Crystal  Symmetry  Theory  Result
Y8Si11  Imm2  DFT (r2SCAN)  interband ε2 at 0.5 eV 57; interband ε2 at 0.75 eV 38; interband ε2 at 1 eV 25; interband ε2 at 1.25 eV 23; interband ε2 at 1.5 eV 27; interband ε2 at 2 eV 23
Li4La3Ge4  Immm  DFT (r2SCAN)  interband ε2 at 3 eV 15; interband ε2 at 5 eV 9.3
Mg3Ru2Ga3  P-62m  DFT (r2SCAN)  interband ε2 at 3 eV 11; interband ε2 at 5 eV 11
CaSc3In4  R-3m  DFT (r2SCAN)  interband ε2 at 3 eV 13; interband ε2 at 5 eV 7.3
TiRh4Ga3  P4/mmm  DFT (r2SCAN)  interband ε2 at 0.5 eV 33; interband ε2 at 0.75 eV 17; interband ε2 at 1 eV 20; interband ε2 at 1.25 eV 16; interband ε2 at 1.5 eV 12; interband ε2 at 2 eV 18
Y2Ni3PdGa4  P-4m2  DFT (r2SCAN)  interband ε2 at 3 eV 8.9; interband ε2 at 5 eV 6.8
Y3Mg2AgAu3  Amm2  DFT (r2SCAN)  interband ε2 at 3 eV 6.7; interband ε2 at 5 eV 6.0
NbFe4Ru  F-43m  DFT (r2SCAN)  interband ε2 at 0.5 eV 60; interband ε2 at 0.75 eV 57; interband ε2 at 1 eV 41; interband ε2 at 1.25 eV 35; interband ε2 at 1.5 eV 39; interband ε2 at 2 eV 34
PdAuBi  Cmcm  DFT (r2SCAN)  interband ε2 at 3 eV 14; interband ε2 at 5 eV 5.7
Dy3PbC  Pm-3m  DFT (r2SCAN)  interband ε2 at 3 eV 11; interband ε2 at 5 eV 7.1
CaMgCu  P21/c  DFT (r2SCAN)  interband ε2 at 3 eV 3.7; interband ε2 at 5 eV 3.2
VMo3Ga2C2  P3m1  DFT (r2SCAN)  interband ε2 at 0.5 eV 44; interband ε2 at 0.75 eV 35; interband ε2 at 1 eV 32; interband ε2 at 1.25 eV 31; interband ε2 at 1.5 eV 25; interband ε2 at 2 eV 13
La2Cu2Sn  Cmmm  DFT (r2SCAN)  interband ε2 at 0.5 eV 70; interband ε2 at 0.75 eV 54; interband ε2 at 1 eV 34; interband ε2 at 1.25 eV 19; interband ε2 at 1.5 eV 15; interband ε2 at 2 eV 16
SrLa2InO  P4/mmm  r2SCAN+rVV10  interband ε2 at 3 eV 6.6; interband ε2 at 5 eV 5.7
Ta3Si  I-4  DFT (r2SCAN)  interband ε2 at 3 eV 17; interband ε2 at 5 eV 11
Ta2Co3P  P63/mmc  DFT (r2SCAN)  interband ε2 at 0.5 eV 80; interband ε2 at 0.75 eV 59; interband ε2 at 1 eV 44; interband ε2 at 1.25 eV 42; interband ε2 at 1.5 eV 36; interband ε2 at 2 eV 21
Ac3SnN  Pm-3m  r2SCAN+rVV10  interband ε2 at 0.5 eV 11; interband ε2 at 0.75 eV 17; interband ε2 at 1 eV 25; interband ε2 at 1.25 eV 14; interband ε2 at 1.5 eV 11; interband ε2 at 2 eV 17
LaIr2Ga3  Cmcm  DFT (r2SCAN)  interband ε2 at 3 eV 9.1; interband ε2 at 5 eV 9.7
Ba2MgZn4Ge3  P-4m2  DFT (r2SCAN)  interband ε2 at 3 eV 18; interband ε2 at 5 eV 5.8
La2ZrIr4Ga3  P-4m2  DFT (r2SCAN)  interband ε2 at 0.5 eV 53; interband ε2 at 0.75 eV 34; interband ε2 at 1 eV 22; interband ε2 at 1.25 eV 28; interband ε2 at 1.5 eV 27; interband ε2 at 2 eV 17
AgSeF6  Fm-3m  DFT (r2SCAN)  interband ε2 at 0.5 eV 0.00; interband ε2 at 0.75 eV 0.00; interband ε2 at 1 eV 0.10; interband ε2 at 1.25 eV 1.8; interband ε2 at 1.5 eV 6.1; interband ε2 at 2 eV 0.23
AuSbS  P213  DFT (r2SCAN)  interband ε2 at 3 eV 11; interband ε2 at 5 eV 7.0
YIr3B  Pm-3m  DFT (r2SCAN)  interband ε2 at 0.5 eV 24; interband ε2 at 0.75 eV 19; interband ε2 at 1 eV 12; interband ε2 at 1.25 eV 14; interband ε2 at 1.5 eV 29; interband ε2 at 2 eV 14
HfZr3N  Cm  DFT (r2SCAN)  interband ε2 at 3 eV 12; interband ε2 at 5 eV 7.2
La2Au4Ge3Bi  P-4m2  DFT (r2SCAN)  interband ε2 at 0.5 eV 56; interband ε2 at 0.75 eV 48; interband ε2 at 1 eV 35; interband ε2 at 1.25 eV 32; interband ε2 at 1.5 eV 27; interband ε2 at 2 eV 22
Mg3PdGa  Pmmn  DFT (r2SCAN)  interband ε2 at 0.5 eV 29; interband ε2 at 0.75 eV 26; interband ε2 at 1 eV 26; interband ε2 at 1.25 eV 25; interband ε2 at 1.5 eV 31; interband ε2 at 2 eV 22
ScAu2In  Fm-3m  DFT (r2SCAN)  interband ε2 at 0.5 eV 15; interband ε2 at 0.75 eV 20; interband ε2 at 1 eV 37; interband ε2 at 1.25 eV 39; interband ε2 at 1.5 eV 31; interband ε2 at 2 eV 14
BaScOsO6  P312  DFT (r2SCAN)  interband ε2 at 0.5 eV 3.8; interband ε2 at 0.75 eV 0.48; interband ε2 at 1 eV 0.00; interband ε2 at 1.25 eV 0.00; interband ε2 at 1.5 eV 0.00; interband ε2 at 2 eV 0.18
Pd5Au2Zn2  C2/m  DFT (r2SCAN)  interband ε2 at 3 eV 10; interband ε2 at 5 eV 5.5
Cu6GaGe  P-6m2  DFT (r2SCAN)  interband ε2 at 3 eV 9.9; interband ε2 at 5 eV 8.4
Bi2In2Te5  P-3m1  r2SCAN+rVV10  interband ε2 at 3 eV 13; interband ε2 at 5 eV 4.4
Ba2Au3Ga  Fmmm  DFT (r2SCAN)  interband ε2 at 3 eV 3.8; interband ε2 at 5 eV 6.0